{"formula": "Ca8CdPd3", "sg": "P422", "xc": "DFT (PBEsol)", "elastic constant C33 [GPa]": 60.33, "elastic constant C44 [GPa]": 12.93, "Poisson's ratio (Hill average)": 0.307, "longitudinal speed of sound in a polycrystal [km/s]": 4.000, "transverse speed of sound in a polycrystal [km/s]": 2.111, "elastic Debye temperature [K]": 232.2}